ωB97M-V/C-PCM//B3LYP-D4 run on gallium silicate model compound SiF3-OGa(OH)2(H2O) undergoing neutral Si–O hydrolysis in aqueous medium, 3 further explicit waters, in pure water, associative path (remark: this method missed its lab check; the change with temperature is unreliable; the metal has fewer neighbors than in many solids, so may react far more easily than its film; the metal may hold too few waters; forms with a further bridge, which can be much lower, were left out) finished: log10 of the per-bond transition state theory rate in s⁻¹ at 80 °C in pure H2O = 7.0, log10 of the per-bond transition state theory rate in s⁻¹ at 160 °C in pure H2O = 7.4
r2SCAN-D4/SMD//B3LYP-D4 run on oxidation of the Si–Ge bond in SiH(GeH3)2-GeH3 (a cluster model of SiGe) by aqueous H2O2 in the presence of HF, 3 further explicit waters, etchant at 1 mol/L, its parts already together, multistep oxidation (remark: this method missed its lab check; the change with temperature is unreliable; ωB97M-V's barriers for Ge and SiGe are far above those from measured etch rates) finished: log₁₀(k_TST/s⁻¹) per bond (80 °C, [preassociated etchant] = 1 M) = -5.0
r2SCAN-D4/SMD//B3LYP-D4 run on the aqueous cleavage of the Si-N bond of Si(NHSiH3)3-NH2 (a cluster model of silicon nitride) by HO2⁻ (keeping its O-O bond), 3 further explicit waters, etchant at 1 mol/L, associative path (remark: this method missed its lab check; the change with temperature is unreliable; ωB97M-V's Si-N barriers are far below those from measured etch rates) finished: common logarithm of the transition-state theory (TST) rate per bond per second in 1 molar etchant at 80 °C = 5.9
r2SCAN-D4/SMD//B3LYP-D4 run on aqueous Si-C bond scission in Si(OH)F2-CH3 (low-k OSG cluster model) by 2 HF, 3 further explicit waters, etchant at 1 mol/L, its parts already together, associative path (remark: this method missed its lab check; the change with temperature is unreliable; B3LYP-D4 and ωB97M-V disagree, so the saddle may be misplaced) finished: log₁₀(k_TST/s⁻¹) per bond (80 °C, [preassociated etchant] = 1 M) = -7.3